Calculated properties

Formula  Space group  Theory  Remark  E_form [eV per atom]
CrCuTa2  Fm-3m, No. 225  MACE-MPA-0 (machine-learned potential)  -  0.12
HgPtW  P4/nmm, No. 129  HSE06  -  -0.07
AgAl2CoLa  P4/mmm, No. 123  r2SCAN  -  -0.19
Cs2TiBr4Cl2  I4/mmm  r2SCAN+D3(BJ)-ATM  -  -2.03
Cu2FeSn4  I4/mmm, No. 139  optB86b-vdW  doubtful: it includes the strain energy of another functional's geometry  0.17
LiMgRbS2  I-4m2, No. 119  PET-OMAD-S (machine-learned potential)  -  -1.39
CNbSiTi  P6_3mc, No. 186  r2SCAN  -  -0.77
HfRu3Zr2  P4/mmm, No. 123  HSE06  doubtful: it includes the strain energy of another functional's geometry  -0.93
AlGa2Sb3  Cmc2_1, No. 36  revTPSS  doubtful: it includes the strain energy of another functional's geometry  -0.09
HgAl4As4Se  R3m  SCAN+rVV10  -  -0.51
HfTiMoAg  P4mm  r2SCAN  -  -0.09
NaRhTe2  P-3m1, No. 164  r2SCAN+rVV10  doubtful: it includes the strain energy of another functional's geometry  -0.69
AsClI2MgZn2  Pm, No. 6  PET-OMAD-S+D3(BJ) (machine-learned potential)  -  -0.80
Ru2Si  P-62m, No. 189  revTPSS  doubtful: it includes the strain energy of another functional's geometry  -0.35
Ir3Na3SSe5  Cm, No. 8  HSE06  -  -0.78
CIn2Ni6  Fm-3m, No. 225  HSE06  -  -0.12
AuIn2LuO6  P-1, No. 2  r2SCAN  -  -1.89
Ba3O3Sr  R3m, No. 160  vdW-DF-C09  -  -2.36
BaCd2O3  Immm, No. 71  LDA  -  -1.73
AlGaS6Sb2  R3m, No. 160  r2SCAN+D3(BJ)  -  -0.62
Cu3GaMg4  P4/mmm, No. 123  rVV10  doubtful: it includes the strain energy of another functional's geometry  -0.12
NiTa  P4/nmm, No. 129  PBEsol  -  -0.26
Al9Mo2Rh  P312, No. 149  r2SCAN+SOC  -  -0.32
Ag3Au2Zn  P4/mmm  PBEsol  -  -0.04